Computed values

## trigonal Zr₃TiC₂Se₂ (space group P3m1, no. 156)
r²SCAN results
minimum Ti–C interatomic distance: 2.24 Å
minimum Zr–C interatomic distance: 2.33 Å
minimum Ti–Se interatomic distance: 2.66 Å
minimum Zr–Se interatomic distance: 2.78 Å